Computed values

Pt3Te2 (space group R32) by SCAN+rVV10 (remark: doubtful: it includes the strain energy of another functional's geometry) -> E_form -0.3 eV atom⁻¹
Pd3PtTe8 (space group C2/m) by PET-MAD-S 1.6 (machine-learned potential) (remark: doubtful: it includes the strain energy of another functional's geometry) -> E_form -0.4 eV atom⁻¹
Bi4SeTe5 (space group C2/m) by PBEsol -> E_form -0.2 eV atom⁻¹
Ni3Pt2GeSi3 (space group Amm2) by PBEsol -> E_form -0.5 eV atom⁻¹
GaAlLa2Ca2S8 (space group Pm) by PBEsol -> E_form -1.7 eV atom⁻¹
Zn3Ti3N (space group Fd-3m) by r2SCAN+D3(BJ) -> E_form -0.8 eV atom⁻¹
ScGe2Sb3Te8 (space group Cm), 2D form, 1-layer by rVV10 -> E_form -0.1 eV atom⁻¹
Sr5CaHfO8 (space group Immm) by LDA (remark: doubtful: it includes the strain energy of another functional's geometry) -> E_form -3.5 eV atom⁻¹
ScNa2SbSe2S2 (space group P2/m) by SG4 -> E_form -1.1 eV atom⁻¹
Sn3Ge4Se2Te5 (space group Cm) by PET-OMat-S (machine-learned potential) -> E_form -0.2 eV atom⁻¹
ordered Mg0.8Zn0.2Y (space group P4/mmm) by SevenNet-0 (machine-learned potential) -> E_form -0.2 eV atom⁻¹
TiRu2NiAlSi (space group I4mm) by LDA (remark: doubtful: it includes the strain energy of another functional's geometry) -> E_form -0.7 eV atom⁻¹
Au5SnAs2 (space group Immm) by r2SCAN -> E_form 0.1 eV atom⁻¹
SnHfGeSiO8 (space group Imm2) by WC (remark: doubtful: it includes the strain energy of another functional's geometry) -> E_form -2.3 eV atom⁻¹
W4Ta2Ti (space group C2/m) by PET-MAD-S 1.6 (machine-learned potential) -> E_form -0.1 eV atom⁻¹
GaInLa2O6 (space group P21/c) by TM (remark: doubtful: it includes the strain energy of another functional's geometry) -> E_form -2.7 eV atom⁻¹
ScY4Sb5 (space group I4/m) by r2SCAN -> E_form -1.3 eV atom⁻¹
TiVC2 (space group P63/mmc) by SevenNet-l3i5 (machine-learned potential) -> E_form -0.7 eV atom⁻¹
SnPd2Ti (space group I4/mmm) by HSE06 (remark: doubtful: it includes the strain energy of another functional's geometry) -> E_form -0.8 eV atom⁻¹
ordered RbCl0.2I0.8 (space group Immm) by rMS-RPBEl (remark: doubtful: it includes the strain energy of another functional's geometry) -> E_form -1.6 eV atom⁻¹
Al2Tl4Ca3 (space group C2/m) by LDA -> E_form -0.4 eV atom⁻¹
HgZn2S2Se (space group P3m1) by SCAN+rVV10 (remark: doubtful: it includes the strain energy of another functional's geometry) -> E_form -0.6 eV atom⁻¹
InAl4Sb5 (space group I-4m2) by PBEsol -> E_form -0.1 eV atom⁻¹
CaAs2 (space group Pnma) by PBEsol -> E_form -0.8 eV atom⁻¹
CdPb3SSeTe2 (space group Fmmm) by PBEsol -> E_form -0.4 eV atom⁻¹
InCuAgY (space group F-43m) by PET-OMat-S (machine-learned potential) -> E_form -0.3 eV atom⁻¹
RhAg2Br6 (space group P-31m), 2D form, 1-layer by r2SCAN+rVV10 (remark: doubtful: it includes the strain energy of another functional's geometry) -> E_form -0.6 eV atom⁻¹
Al2AsN (space group Cm) by PET-OMAD-S (machine-learned potential) -> E_form -0.8 eV atom⁻¹
FeTiAs (space group P-62m) by LDA (remark: doubtful: it includes the strain energy of another functional's geometry) -> E_form -0.8 eV atom⁻¹
AlIn4N3P2 (space group R3m) by r2SCAN+rVV10 -> E_form -0.2 eV atom⁻¹
Mg2Sc2Pd5Pt7 (space group I-42m) by MS1 (remark: doubtful: it includes the strain energy of another functional's geometry) -> E_form -0.8 eV atom⁻¹
ordered WTe2.5Se0.5 (space group P1) by HSE06 (remark: doubtful: it includes the strain energy of another functional's geometry) -> E_form 0.0 eV atom⁻¹